Computed values

the Ta_Si substitution in the TaN(001)/amorphous SiO2/TaN(001) sandwich containing 4.0 extra O per nm² (site 2.2 Å from the electrode's outer plane (interface 1), 4 O neighbours, 8.0×10¹³ /cm²) was studied in GGA-PBEsol (remark: one site in one model; the defect moves or rebonds away from this site; includes another atom's leaving its site), where its number of Bader electrons that the electrode gains from the defect equals 0.49 and its Bader charge of the Ta atom equals 2.83 e.
HCOOH on W(110) bearing a (2×1) half layer of O at threefold sites (not dissociated, surface concentration 0.88E14 cm-2) was studied in r2SCAN+rVV10 (remark: at best metastable, as a reacted form is lower in r2SCAN+rVV10), where its shortest bond from adsorbate O to surface W equals 2.12 Å, its shortest bond from adsorbate C to surface W equals 2.18 Å, its largest change in C-O bond length on adsorption equals 0.225 Å, its largest change in O-H bond length on adsorption equals 0.006 Å and its largest change in C-H bond length on adsorption equals -0.005 Å.